Simulation summary

Task: estimate the r2SCAN+rVV10 result for cubic (zinc blende) GaN with 6.25 cation% substitutional Zn and compensating N vacancies (2.08% of N sites) (no applied stress, one SQS realization with cell contents Ga$_{45}$Zn$_{3}$N$_{47}$).
Answer: effective coordination number of Ga 3.9, mean bond length around Ga 1.942 angstrom, effective coordination number of Zn 3.3, mean bond length around Zn 1.964 angstrom, effective coordination number of N 4.0 and mean bond length around N 1.943 angstrom

Q: What does LDA give for scandium-doped wurtzite AlN (33.3% of cation sites) ((0001) film, +1% epitaxial strain, one Al$_{32}$Sc$_{16}$N$_{48}$ SQS supercell) (remark: not checked against measurements)?
A: The cell parameter a is 3.278 angstrom and the unit-cell parameter c is 4.839 angstrom.

Task: estimate the PBEsol on HSE06 geometries result for a vacancy of C in 4H-SiC in P63mc (4H polytype, charge +1, spin 1/2, on the quasi-cubic site of C, about Cs symmetry, nucleus: C with 4 Si at 1.86 to 1.89 Å, 4.87 Å from the atom with the most spin, mean of 4 alike).
Answer: ¹³C isotropic hyperfine parameter a$_{iso}$ 16.6 MHz, ¹³C anisotropic hyperfine parameter b (A∥ = a + 2b) 2.49 MHz and site spin magnetisation (Voronoi-cell integration) 0.027 electrons

Q: What does r2SCAN ΔSCF on r2SCAN+rVV10 geometries give for a surface Zr atom (bonded to 6 O, and to O of the adsorbate; 1.3 Å below the adsorbate-free surface's top heavy atom; one of 2 alike) beside reacted acetylacetone (enol) (split into C5H7O2 (on Zr) and H (on O)) on bare monoclinic ZrO2(-111) (coverage 0.75 per nm²) (remark: its lab check passed, but had no case like this; its calibration, in a metal, may not carry over; other products may be lower; less sure for a transition metal in a compound)?
A: The Zr 3d5/2 binding energy (referenced to the vacuum level of the adsorbate-free surface, calibrated to one measured line) is 186.82 eV.

Task: estimate the HSE06 (relaxed in HSE06) result for O interstitial in amorphous InGaZnO$_{4}$ (cooling rate 270 K/ps) (at a site where it rests at charge 0 as a peroxide ion, with O bonded to Ga at 1.90 Å, Ga at 2.04 Å, and O bonded to In at 2.31 Å, Zn at 2.31 Å, In at 2.63 Å, Fermi level at the conduction band minimum, against ½O2) (remark: a learned potential made the glass; not checked against measurements, and a related check on crystals missed; one site in one model).
Answer: defect formation energy E^f[X^q] for q = 0 0.88 eV, defect formation energy E^f[X^q] for q = -1 0.32 eV and defect formation energy E^f[X^q] for q = -2 -1.09 eV

Q: What does r²SCAN give for S substituting for Si at the coincidence interface of tetragonal MoSi2(110) with bcc Ta(110) (1 solute per 1.06 nm², 3:7 surface unit cell match, twist angle 24.7°, Ta strain 1.4% and -3.1%) (remark: this method missed its lab check; an idealized interface, with no sites tried inside the Ta; the conductor would break within itself first)?
A: The Rice-Wang change in work of separation per solute atom, solute on the Ta fracture surface (negative if embrittling) is -3.16 eV and the ΔW$_{sep}$ per unit area, solute staying with the Ta slab on separation is -0.48 J/m2.

Q: What does GGA-PBEsol give for wurtzite GaN:Mg (6.25% of cation sites) with compensating N vacancies (2.08% of N sites) (zero stress, one Ga$_{45}$Mg$_{3}$N$_{47}$ SQS supercell, coherent switching path through the planar layered-hexagonal structure) (remark: not checked against measurements)?
A: The polarization switching barrier is 400.7 meV per formula unit and the reaction energy of polarization switching, E$_{final}$ − E$_{initial}$, without dopant rearrangement is -1.0 meV per formula unit.

Q: What does r2SCAN-D4//ωB97X-D3(BJ) give for the gas-phase dissociative electron attachment e⁻ + SiH2(NEtMe) → SiH(NEtMe) + H⁻ (remark: not checked against measurements)?
A: The E$_{th}$ (thermochemical, 0 K) is 1.68 eV.

Task: estimate the LDA result for orthorhombic Pca2_1 Hf$_{0.5}$Zr$_{0.5}$O$_{2}$ with Al and Si on 6.25% and 3.12% of the cation sites and compensating V_O on 1.56% of the O sites (no applied stress, one SQS realization with cell contents Zr$_{15}$Hf$_{14}$Al$_{2}$SiO$_{63}$) (remark: not checked against measurements; uncertain, as one strain is very soft).
Answer: bulk modulus (Voigt–Reuss–Hill average) 215 GPa and shear modulus (Voigt–Reuss–Hill average) 81 GPa

Task: estimate the r2SCAN-D4//PBE0-D3(BJ) result for the gas-phase reaction SiBr3CH3 → SiBr2CH2 + HBr (remark: the same calculation in ωB97M-V missed its lab check on main-group barriers; the saddle lies below the separated products).
Answer: enthalpy barrier at 298 K for one step 301.9 kJ mol⁻¹

Task: estimate the HSE06//r2SCAN+rVV10 result for OH-terminated a-Al$_{2}$O$_{3}$ (rearranged) after substitution of Br for 1.8 OH per nm² (surface area of 1.11 nm² per cell) (remark: a rebuilt layer, which a real surface needn't reach; one patch of a glass that a learned potential made).
Answer: VBM of the upper half of the slab vs. vacuum -7.99 eV and local LUMO energy in the slab's upper half (vacuum level as zero) -2.05 eV

Q: What does transition-state theory on r2SCAN+rVV10 give for the reaction Si-N + H2O → Si-OH + H-N of one molecule with one Si-N bond in silicon-rich amorphous SiN:H network in which H makes up 13% of the atoms (Si$_{52}$N$_{56}$H$_{16}$ cell) (at one 1.81 Å bond picked for a low product, with the attacked Si bonded to 1 H, 2 N and 1 Si, and the leaving N to 3 Si at angles of 107° and 133° to the bond) (remark: not checked against measurements; the glass is a bond-switching model; may be several orders of magnitude too high; no tunnelling or back reaction)?
A: The log10(k/s⁻¹) at 25 °C, with the molecule already next to the bond is -4.2.

Q: What does r²SCAN give for an O atom (of a hydroxyl; neighbours Ga at 1.90 Å (which has 3 O), Zn at 1.96 Å (4 O); H at 1.008 Å; 1.01 Å from the defect) at interstitial H (charge -1; as a hydroxyl; nearest metals Ga at 2.2 Å, Ga at 2.4 Å, Zn at 2.4 Å, Zn at 2.6 Å and Zn at 2.7 Å) in amorphous Ga-Zn mixed oxide with a molar Ga-to-Zn ratio of 1:1 (remark: not checked against measurements; a learned potential made the glass; metals trap two of the electrons, and in HSE06 such forms are almost never as stable as charge +1; includes a lasting rearrangement of the glass; without the cell's charged background, about 0.2 eV higher per unit of positive charge; with the core hole its sign may differ)?
A: The initial-state O 1s core-level binding energy shift relative to the O average in the defect-free film is -0.03 eV and the initial-state O 1s core-level shift (CLS) from the same atom's binding energy in the pristine structure is 0.53 eV.

Task: estimate the HSE result for a phosphorus dopant on an oxygen site in low quartz (SiO$_{2}$) (total magnetic moment 1 μB for q = +2 and 2 μB for q = +1, metastable configuration at q = +1) (remark: it has rearranged away from the named sites).
Answer: mass-weighted atomic displacement between the relaxed +2 and +1 charge states 8.63 amu^½ Å and max. atomic displacement, +2/+1 0.75 angstrom

Task: estimate the ωB97M-V without VV10//ωB97X-D3(BJ) result for gaseous Se(SMe)2 (name: bis(methanethiolato)selenium) (remark: not checked against measurements).
Answer: isotropic static electronic polarizability 14.8 Å³

Task: estimate the optB88-vdW//r2SCAN+rVV10 result for the reaction O-H* + Hf(NMe2)4 → O-Hf(NMe2)3* + HNMe2 (Hf(NMe2)4 = tetrakis(dimethylamido)hafnium) at a full inhibitor layer of ethanethiol (bound by EtSH + OH* → C2H5S* + H2O; 3.3 per nm²), less one molecule per cell, on amorphous HfO2 with 6.7 OH per nm² (1.19 nm² cell) (remark: not checked against measurements; one patch of a glass that a learned potential made; the separated products may be too high).
Answer: reaction energy from the separated reactants to the separated products -1.53 eV